First-principles data

compound  symmetry  case  theory  remark  result
L10 CuAu  -  relaxed using the r2SCAN functional  r2SCAN + SOC  the lattice has imaginary phonons at 295 K in one or more functionals  product of bulk resistivity and electron mean free path for current along a, with constant mean free path 7.99 ×10⁻¹⁶ Ω m²; ρ₀λ product along c (constant mean free path approximation) 8.87 ×10⁻¹⁶ Ω m²; ratio λ/⟨σ⟩ of mean free path to direction-averaged conductivity (constant λ) 8.26 ×10⁻¹⁶ Ω m²
Ru (ruthenium metal)  P6₃/mmc, hexagonal  H bound to a monovacancy  r²SCAN  not checked against measurements  log10 of the vacancy concentration per host atom required to trap 50% of the H at 100 °C -7.1; log10 of the vacancy concentration per host atom required to trap 50% of the H at 400 °C -4.1; log10 of the vacancy concentration per host atom required to trap 50% of the H at 800 °C -2.7
baddeleyite-type hafnia  -  C_O-Hᵢ complex, charge -1, on the O site with 4 Hf at 2.14 to 2.25 Å, atom: O with 4 Hf at 2.12 to 2.33 Å and 1 C at 2.65 Å, 2.6 Å from the defect  HSE06 ΔSCF on r2SCAN geometries  such values missed their lab check  O 1s XPS chemical shift vs. the equivalent site in the defect-free crystal -0.48 eV; O 1s core-level shift with respect to the site-averaged pristine bulk value -0.22 eV
intermediate in the aqueous oxidation of the Si-H bond of SiH2(GeH3)-H (a cluster model of SiGe) by HO2⁻  -  3 further explicit waters, etchant at 1 mol/L, multistep oxidation; at this point: adduct  B3LYP-D4/C-PCM  -  distance between the central Si and the leaving H 1.496 Å; interatomic distance between Si and O in the new bond 1.857 Å; entering group–reaction centre–leaving group bond angle 84 degrees
H-Si(110) surface  -  reaction GeCl4(g) + H* → GeCl3* + HCl(g) (exchange with a surface group; the two bonds swap partners) at a surface Si atom, 1.25 nm² surface cell  RPBE//r2SCAN+rVV10  not checked against measurements  pre-reaction adsorption energy (negative = energetically favorable) 0.18 eV; E_rxn (non-interacting reactants to non-interacting products) 0.49 eV; ΔE (separated reactants → adsorbed products, before desorption) 0.53 eV; gaseous product desorption energy -0.04 eV
gaseous Pt(MeCp)Me  -  name: methyl(methylcyclopentadienyl)platinum  ωB97M-V//ωB97X-D3(BJ)  not checked against measurements; a ground state's spin is unsure  vertical IP 7.47 eV; adiabatic IP 6.83 eV; vertical electron affinity EA_v 0.88 eV; AEA with rearrangement upon electron attachment 1.50 eV
bare Cu(111) versus bare amorphous Al2O3  -  initial uptake of methoxo(methyl)bis(methylcyclopentadienyl)hafnium with no inhibitor, precursor at 10 Pa  transition-state theory on optB88-vdW//r2SCAN+rVV10 (no better than guessing on published processes)  r2SCAN+rVV10 missed its lab check on sticking probabilities; first steps on ideal surfaces, not a film's selectivity; one patch of a glass that a learned potential made; the limits are for a further step that takes 1 s or no time; this approach missed its lab check on selectivity; uptake on Cu(111) may be too high; uptake on bare Al2O3 may be too high  lower limit of log10 of the uptake rate on Cu(111) over that on bare Al2O3 (150 °C) -10.3; lower limit of log10 of the uptake rate on Cu(111) over that on bare Al2O3 (250 °C) -9.7; lower limit of log10 of the uptake rate on Cu(111) over that on bare Al2O3 (350 °C) -9.3; upper limit of log10 of the uptake rate on Cu(111) over that on bare Al2O3 (150 °C) -2.1; upper limit of log10 of the uptake rate on Cu(111) over that on bare Al2O3 (250 °C) -3.1; upper limit of log10 of the uptake rate on Cu(111) over that on bare Al2O3 (350 °C) -3.7
HNMe2 adsorbed on 4H-SiC(0001), with one H on each top Si atom  -  not dissociated, surface concentration 1.02E14 cm-2  r2SCAN+rVV10  not checked against measurements  adsorption energy (negative if bound) -0.25 eV
GaAs (F-43m) with O replacing 1.56% of the As atoms (3.4×10²⁰ cm⁻³)  -  periodic dopants in charge state q = 0, undoped lattice parameters from r2SCAN, w/o SOC  r²SCAN  not checked against measurements  E_V(doped) − E_V(undoped) with the host cores aligned -0.035 eV; Bloch character retained by the valence band edge 95 %; percentage contribution of oxygen to the valence band maximum (VBM) 0.5 %
electron-induced heterolytic cleavage VO(OH)₃ → V(OH)₃⁺ + O⁻ in the gas phase  -  -  CCSD(T)//ωB97X-D3(BJ)  not checked against measurements; some of this molecule's thresholds have a large triples correction  thermochemical reaction threshold ΔE(0 K) 12.62 eV
amorphous Ta2O5 with 4.7 OH per nm²  -  reaction Ru(acac)2(CO)2 → Ru(acac)(CO)2* + acac* (Ru(acac)2(CO)2 = bis(acetylacetonato)dicarbonylruthenium), 1.27 nm² cell  r2SCAN+rVV10  this method missed its lab check on barriers; from a constrained structure, not a true saddle; one patch of a glass that a learned potential made; the slab has a lower form  apparent barrier (transition state vs. separated reactants) 0.40 eV
gas-phase ligand exchange SiH3N(CH3)2 + AlH(CH3)2 → SiH4 + Al(N(CH3)2)(CH3)2  -  -  r2SCAN-D4//ωB97X-D3(BJ)  not checked against measurements  H(TS) − H(separated reactants) at 298 K on the singlet (S = 0) surface -56.4 kJ mol⁻¹
gas-phase reaction Ga(CF3)Cl2 → Ga(CF3)Cl + Cl  -  -  ωB97M-V//PBE0-D3(BJ) in PySCF  not checked against measurements  DH_298 (bond dissociation enthalpy) 416.2 kJ mol⁻¹
reaction MoHCp(CO)3(g) + 3/4 CH3OH(g) → Mo(s) + CpH(g) + 3/8 CH2CHCCH(g) + 3/2 CO2(g) + 3/4 HCHO(g)  -  -  CCSD(T) with measured sublimation enthalpies  -  ΔH_rxn(298 K) 0.62 eV
amorphous In-Zn oxide (In:Zn = 1:3)  -  O atom (bonded to 3 In; to 4 In without the defect; 2.78 Å from the defect) at an O vacancy (charge +2; the missing O was bonded to 2 In and 2 Zn; nearest metals Zn at 1.8 Å, Zn at 2.4 Å, In at 2.6 Å, Zn at 2.6 Å and In at 2.7 Å)  r²SCAN  not checked against measurements; a learned potential made the glass; without the cell's charged background, about 0.2 eV higher per unit of positive charge; with the core hole its sign may differ  initial-state contribution to the O 1s binding energy shift from the average over O atoms in the defect-free film 0.22 eV; defect-induced initial-state shift in the O 1s binding energy of the same atom 0.19 eV
gaseous HfI4  -  name: hafnium tetraiodide  ωB97M-V//ωB97X-D3(BJ)  -  energy change of the cation on relaxation from the neutral geometry -0.39 eV; anion energy change on optimisation from the neutral molecule's geometry -0.35 eV